First-principles data

nickel iron tantalum oxide NiFeTa₄O₁₂ [Cmmm] by r²SCAN+U → single-axis rms displacement u_rms (Ni, 298 K) 0.068 Å, single-axis rms displacement u_rms (Fe, 298 K) 0.072 Å, single-axis rms displacement u_rms (Ta, 298 K) 0.073 Å, single-axis rms displacement u_rms (O, 298 K) 0.075 Å
CuGaCl4 [P-42c] by r2SCAN → single-axis rms displacement u_rms (Cu, 298 K) 0.192 Å, single-axis rms displacement u_rms (Ga, 298 K) 0.145 Å, single-axis rms displacement u_rms (Cl, 298 K) 0.174 Å